Simulation summary

Crystal & Symmetry & System & Functional & Remark & Result \\
\hline
Ag2 Ba1 Se3 Sn1 Te1 & No. 1 & Fe substituting for Sn, substituted fraction x = 1/4 & DFT (PBEsol) & doubtful & substitution energy 1.11 eV \\
MgZrNb2O8 & P2 & V substituting for Zr, 1 in 4 & r2SCAN+rVV10 & doubtful: it includes the strain energy of another functional's geometry & substitution energy 3.69 eV \\
Ga3AlPN2As & Pm & - & DFT (r2SCAN) & - & transverse speed of sound in a polycrystal 3.769 km/s; elastic Debye temperature 498.2 K \\
CsRbTe3 & Cmc21 & (110) surface, 13.7 Å film & hybrid DFT (HSE06) & - & surface energy 0.12 J/m² \\
O6 Ta2 V1 & No. 12 & (010)-oriented surface, 5.6-Å-thick slab & DFT (PBEsol) & - & surface energy 1.09 J/m² \\
C1 Mo2 N3 Nb2 & No. 10 & - & DFT (PBEsol) & without LO-TO splitting & top optical phonon 718 cm⁻¹ \\
La3Ru2Sn7 & P2/m & Ga substituting for Sn (site 2 of 4), 1 in 14 & MACE-MPA-0 (machine-learned potential) & - & substitution energy 0.01 eV \\
Al2 Ge1 Ni4 Si5 & No. 1 & - & hybrid DFT (HSE06) & - & density of states within about 0.4 eV of the Fermi level 0.159 states/eV per atom; energy of mixing from Ni2AlGe3 and Ni2AlSi3 in the C2221 structure 4.657 meV/atom \\
Pt6 W1 Zn1 & No. 123 & neutral He in an interstitial position, 32-atom host supercell, chemical potentials taken from the elemental phases & hybrid DFT (HSE06) & doubtful: it includes the strain energy of another functional's geometry & defect formation energy 4.41 eV \\
Au1 S2 Ta14 & No. 148 & N substituting for S, substituted fraction x = 1/4 & PET-MAD-S 1.6 (machine-learned potential) & - & substitution energy 0.37 eV \\
Co3 Ni3 Si4 & No. 25 & - & HSE12s & - & density of states within about 0.4 eV of the Fermi level 0.240 states/eV per atom; spin polarisation near the Fermi level -5.96 %; largest spin moment on one atom 1.901 μB \\
La2 Pd1 Rh2 & No. 127 & (100)-oriented surface, 11.0-Å-thick slab & DFT (r2SCAN) & - & mean distance to the nearest neighbour 2.724 Å; distance between the film's outermost nuclei 10.58 Å; shortest distance between two atoms 2.600 Å \\
Co2 Pt1 Te4 & No. 227 & neutral Te self-interstitial, 28-atom host supercell, chemical potentials taken from the elemental phases & PET-OMat-S (machine-learned potential) & - & defect formation energy 2.36 eV \\
As4 Hf2 Ni1 Pd3 Zr1 & No. 8 & - & DFT (PBEsol) & - & volume 19.0 Å³ per atom \\
Bi1 Ga1 Hf2 Ni2 & No. 122 & - & hybrid DFT (HSE06) & - & calculated smallest direct gap 0.436 eV; hole mass (harmonic mean over directions) 0.526 m_e \\
In1 La3 Sn3 & No. 12 & (100)-oriented surface, 11.4-Å-thick slab & DFT (PBEsol) & - & surface energy 0.79 J/m² \\
Ge1 Si2 Sn3 & No. 8 & (010)-oriented surface, H-passivated thin film, t = 6.4 Å & DFT (r2SCAN) & - & electron affinity 3.25 eV \\
tricopper silicide & No. 194 & (0001)-oriented surface, 8.1-Å-thick slab & r2SCAN+D4 & - & density of states within about 0.2 eV of the Fermi level 0.263 states/eV per atom \\
As1 Sb1 Sc2 & No. 123 & Se substituting for As, substituted fraction x = 1/8 & DFT (PBEsol) & - & substitution energy -1.03 eV \\
Al4 Ge1 Pt1 & No. 123 & (101)-oriented surface, 10.3-Å-thick slab & MS1 & - & density of states within about 0.2 eV of the Fermi level 0.180 states/eV per atom \\
Ti1 V1 W1 & No. 129 & (100)-oriented surface, 7.7-Å-thick slab & hybrid DFT (HSE06) & - & density of states within about 0.2 eV of the Fermi level 0.627 states/eV per atom \\
Ag1 Co2 S4 & No. 141 & Se substituting for S, substituted fraction x = 1/16 & PET-OMAD-S (machine-learned potential) & - & substitution energy 0.29 eV \\
Ru2PtNiAl4 & P4/mmm & (110) surface, 6.4 Å film & hybrid DFT (HSE06) & - & density of states within about 0.2 eV of the Fermi level 0.320 states/eV per atom \\
ZrSnS2Se2 & Pmn21 & sheet, 3 layers & HISS & - & electron affinity 6.07 eV \\
Ge1 Pd1 Ti1 & No. 189 & - & optB88-vdW & - & density of states within about 0.4 eV of the Fermi level 0.662 states/eV per atom \\
Bi1 Sb1 Sr1 Zn1 & No. 139 & (100)-oriented surface, 6.7-Å-thick slab & hybrid DFT (HSE06) & - & work function 4.15 eV \\
C2 N1 Si3 W6 & No. 3 & - & DFT (r2SCAN) & - & transverse speed of sound in a polycrystal 2.798 km/s; elastic Debye temperature 397.3 K \\
Ba1 Ga1 H1 Sn1 & No. 156 & (11$\bar{2}$0)-oriented surface, 4.5-Å-thick slab & hybrid DFT (HSE06) & - & calculated smallest direct gap 1.127 eV \\
HfRh3Ge2 & P63/mmc & - & DFT (PBEsol) & - & bulk modulus 212 GPa \\
Ag1 Ga2 Pt1 Sr1 & No. 129 & (100)-oriented surface, 4.4-Å-thick slab & hybrid DFT (HSE06) & - & work function 3.22 eV \\
Mo3S5Se & P3m1 & neutral Se-on-S antisite (site 1 of 5), 36-atom cell, from the pure elements & optB88-vdW & doubtful: it includes the strain energy of another functional's geometry & defect formation energy 0.80 eV \\
Co1 Ni4 Rh2 Ru5 & No. 8 & - & SevenNet-0 (machine-learned potential) & - & energy of formation 0.13 eV per atom \\